DFT results

crystal & theory & remark & result \\
\hline
reaction RuCp2* + H* → Ru(Cp)* + CpH* on Ru/Si-terminated CsCl-type RuSi(110) & harmonic transition-state theory on RPBE//rev-vdW-DF2 & the path may rise further; only an estimate, as no saddle converged & log10 of the forward rate constant in s⁻¹ at 200 °C, per site at unit coverages 11.3; log10 of the forward rate constant in s⁻¹ at 300 °C, per site at unit coverages 11.4; log10 of the forward rate constant in s⁻¹ at 400 °C, per site at unit coverages 11.5; log₁₀(k_−1/s⁻¹), reverse step, per site with θ = 1 for each reacting adsorbate, T = 300 °C 9.9 \\
CCCCC* dissociation into CCC* and C2* on Ru(0001) & harmonic transition-state theory on rev-vdW-DF2 & this method missed its lab check on barriers; the barrier may be too low, as DFT didn't follow the whole path & log10 k_fwd (s⁻¹) at 200 °C 0.2; log10 k_fwd (s⁻¹) at 300 °C 2.4; log10 k_fwd (s⁻¹) at 400 °C 3.9; log₁₀(k_−1/s⁻¹), reverse step, per site with θ = 1 for each reacting adsorbate, T = 300 °C 1.3 \\
reaction Ti(CH3CH(CH2)CH3)CpCl2* → Ti(CH3C(CH2)CH3)CpCl2* + H* on Al-terminated Al3Ti(110) & harmonic transition-state theory on r2SCAN+rVV10//rev-vdW-DF2 & the same calculation in rev-vdW-DF2 missed its lab check on barriers; the barrier may be too low, as DFT didn't follow the whole path & log10 k_fwd (s⁻¹) at 200 °C 5.5; log10 k_fwd (s⁻¹) at 300 °C 6.8; log10 k_fwd (s⁻¹) at 400 °C 7.7; log₁₀(k_−1/s⁻¹), reverse step, per site with θ = 1 for each reacting adsorbate, T = 300 °C 10.3 \\
elementary step CCHCHCHCHC* + * → CHCHCHC* + CHC* on Si-terminated TiSi2(111) in the C54 phase & harmonic transition-state theory on RPBE//rev-vdW-DF2 & the barrier may be far too high, as the path may not begin at the reactant's lowest pose & log10 k_fwd (s⁻¹) at 200 °C 1.7; log10 k_fwd (s⁻¹) at 300 °C 3.7; log10 k_fwd (s⁻¹) at 400 °C 5.2 \\
the reaction Ti(N(CH3)2)2(C2H5)Cl* → Ti(N(CH3)2)2(C2H4)Cl* + H* on Al-terminated γ-TiAl(110) & harmonic transition-state theory on optB88-vdW//rev-vdW-DF2 & the same calculation in rev-vdW-DF2 missed its lab check on barriers; further bonds break past the saddle & log10 k_fwd (s⁻¹) at 200 °C 7.6; log10 k_fwd (s⁻¹) at 300 °C 8.5; log10 k_fwd (s⁻¹) at 400 °C 9.1; log₁₀(k_−1/s⁻¹), reverse step, per site with θ = 1 for each reacting adsorbate, T = 300 °C 8.6 \\
CHCNH* dissociation into CNH* and CH* on Rh(111) & harmonic transition-state theory on RPBE//rev-vdW-DF2 & - & log10 k_fwd (s⁻¹) at 200 °C 6.1; log10 k_fwd (s⁻¹) at 300 °C 7.4; log10 k_fwd (s⁻¹) at 400 °C 8.3; log₁₀(k_−1/s⁻¹), reverse step, per site with θ = 1 for each reacting adsorbate, T = 300 °C 0.2 \\
the reaction TiHF* → TiH* + F* on N/Ti-terminated TiN(100) & harmonic transition-state theory on r2SCAN+rVV10//rev-vdW-DF2 & the same calculation in rev-vdW-DF2 missed its lab check on barriers & log10 k_fwd (s⁻¹) at 200 °C -4.7; log10 k_fwd (s⁻¹) at 300 °C -1.7; log10 k_fwd (s⁻¹) at 400 °C 0.4; log₁₀(k_−1/s⁻¹), reverse step, per site with θ = 1 for each reacting adsorbate, T = 300 °C 10.1 \\
CH2CH* + O* → C2H2* + OH* step on the (321) surface of Mo & harmonic transition-state theory on optB88-vdW//rev-vdW-DF2 & the same calculation in rev-vdW-DF2 missed its lab check on barriers & log10 of the forward rate constant in s⁻¹ at 200 °C, per site at unit coverages 0.9; log10 of the forward rate constant in s⁻¹ at 300 °C, per site at unit coverages 3.1; log10 of the forward rate constant in s⁻¹ at 400 °C, per site at unit coverages 4.6; log₁₀(k_−1/s⁻¹), reverse step, per site with θ = 1 for each reacting adsorbate, T = 300 °C 1.2 \\
reaction MoCp2(NH)* → MoCp2* + NH* on Mo/N-terminated β-Mo2N(001) & harmonic transition-state theory on r2SCAN+rVV10//rev-vdW-DF2 & the same calculation in rev-vdW-DF2 missed its lab check on barriers; the program warned about an electronic state; the barrier may be far too high, as the path may not begin at the reactant's lowest pose & log10 k_fwd (s⁻¹) at 200 °C 5.4; log10 k_fwd (s⁻¹) at 300 °C 6.7; log10 k_fwd (s⁻¹) at 400 °C 7.7 \\
TaBr2* → TaBr* + Br* on the Al-terminated Al3Ta(110) surface & harmonic transition-state theory on r2SCAN+rVV10//rev-vdW-DF2 & the same calculation in rev-vdW-DF2 missed its lab check on barriers & log10 k_fwd (s⁻¹) at 200 °C 4.5; log10 k_fwd (s⁻¹) at 300 °C 5.9; log10 k_fwd (s⁻¹) at 400 °C 6.8; log₁₀(k_−1/s⁻¹), reverse step, per site with θ = 1 for each reacting adsorbate, T = 300 °C 9.5 \\
the reaction CH3C(CH)NC(CH3)(O)NC(CH2)CH2* → CH3C(CH)NC(CH3)NC(CH2)CH2* + O* on Cu(111) & harmonic transition-state theory on optB88-vdW//rev-vdW-DF2 & the same calculation in rev-vdW-DF2 missed its lab check on barriers & log10 k_fwd (s⁻¹) at 200 °C 9.8; log10 k_fwd (s⁻¹) at 300 °C 10.4; log10 k_fwd (s⁻¹) at 400 °C 10.8; log₁₀(k_−1/s⁻¹), reverse step, per site with θ = 1 for each reacting adsorbate, T = 300 °C 3.6 \\
CH3CCHCCH2* -> CH2CCHCCH2* + H* on PtSi(011) with Si termination, in the b < a < c setting & harmonic transition-state theory on optB88-vdW//rev-vdW-DF2 & the same calculation in rev-vdW-DF2 missed its lab check on barriers & log10 k_fwd (s⁻¹) at 200 °C -3.4; log10 k_fwd (s⁻¹) at 300 °C -0.6; log10 k_fwd (s⁻¹) at 400 °C 1.4; log₁₀(k_−1/s⁻¹), reverse step, per site with θ = 1 for each reacting adsorbate, T = 300 °C 4.3 \\
the reaction CHNH2* → CHNH* + H* on Si-terminated NiSi2(111) & harmonic transition-state theory on optB88-vdW//rev-vdW-DF2 & the same calculation in rev-vdW-DF2 missed its lab check on barriers & log10 k_fwd (s⁻¹) at 200 °C 6.9; log10 k_fwd (s⁻¹) at 300 °C 8.0; log10 k_fwd (s⁻¹) at 400 °C 8.7; log₁₀(k_−1/s⁻¹), reverse step, per site with θ = 1 for each reacting adsorbate, T = 300 °C 6.9 \\
CH3NC(CH3)NCH* → CH3NC(CH3)NC* + H* on Ir(111) & harmonic transition-state theory on rev-vdW-DF2 & this method missed its lab check on barriers & log10 k_fwd (s⁻¹) at 200 °C 5.5; log10 k_fwd (s⁻¹) at 300 °C 6.8; log10 k_fwd (s⁻¹) at 400 °C 7.8; log₁₀(k_−1/s⁻¹), reverse step, per site with θ = 1 for each reacting adsorbate, T = 300 °C 4.9 \\
the reaction Al(C2H5)(EtCp)* → Al(C2H5)* + (EtCp)* on Al-terminated RuAl(100) & harmonic transition-state theory on r2SCAN+rVV10//rev-vdW-DF2 & the same calculation in rev-vdW-DF2 missed its lab check on barriers & log10 k_fwd (s⁻¹) at 200 °C 6.2; log10 k_fwd (s⁻¹) at 300 °C 7.6; log10 k_fwd (s⁻¹) at 400 °C 8.5; log₁₀(k_−1/s⁻¹), reverse step, per site with θ = 1 for each reacting adsorbate, T = 300 °C 10.5 \\
splitting of an adsorbed CN species into atomic C and atomic N, both adsorbed on W(110) & harmonic transition-state theory on r2SCAN+rVV10//rev-vdW-DF2 & the same calculation in rev-vdW-DF2 missed its lab check on barriers & log10 k_fwd (s⁻¹) at 200 °C -3.1; log10 k_fwd (s⁻¹) at 300 °C -0.2; log10 k_fwd (s⁻¹) at 400 °C 1.8; log₁₀(k_−1/s⁻¹), reverse step, per site with θ = 1 for each reacting adsorbate, T = 300 °C -7.2 \\